When the (001) orthorhombic CsO4I surface (Pnma, No. 62) (21.6 Å thick film) is calculated with SCAN+rVV10, the electron affinity (EA) is 4.40 eV.
When the (11-20) MgHg3ZnTe5 surface (R3m, No. 160) (4.5 Å thick film) is calculated with r2SCAN+D3(BJ), the electron affinity (EA) is 3.45 eV.
We ran r²SCAN on the (11-20) surface of Cr2InCl6 (P-31m) (12.4 Å film) and found that its electron affinity (EA) is 5.63 eV.
We ran GGA-PBEsol on the (100) Cs2TeCl4Br2 surface (I4/mmm, No. 139) (11.3 Å thick film) and found that its electron affinity (EA) is 3.97 eV.
When the (11-20) ZnSe surface (R3m, No. 160) (8.0 Å thick film) is calculated with GGA-PBEsol, the electron affinity (EA) is 3.71 eV. Measurements on ZnSe (F-43m) find an electron affinity of 4.09 eV (approximate value).
When the (100) Cd2HgTe3 surface (Imm2, No. 44) (9.2 Å thick film) is calculated with GGA-PBEsol, the electron affinity (EA) is 4.02 eV.
When the (010) La2C2O surface (C2/c, No. 15) (8.6 Å thick film) is calculated with r²SCAN, the electron affinity (EA) is 1.97 eV.
We ran rVV10 on a two-dimensional (2D) nanosheet of Nb2Mo2O11 (R-3m, No. 166) (thickness of 2 layers) and found that its electron affinity (EA) is 6.54 eV.
We ran v2-sregTM on the (11-20) Ba2AgAuAs2 surface (P-6m2, No. 187) (9.1 Å thick film) and found that its electron affinity (EA) is 2.91 eV.
When a two-dimensional (2D) nanosheet of Ga6Se5S is calculated with EV93 (remark: doubtful), the electron affinity (EA) is 3.18 eV.
When the As_Se defect (site 3 of 3) in a sheet of In4Se3S (site fraction 1/12) is calculated with r2SCAN+D3(BJ) (remark: doubtful), the electron affinity (EA) is 5.53 eV.
We ran r2SCAN+D3(BJ) on a two-dimensional (2D) nanosheet of Hf2Zr2TiSe10 (Cm, No. 8) (thickness of 2 layers) and found that its electron affinity (EA) is 5.36 eV.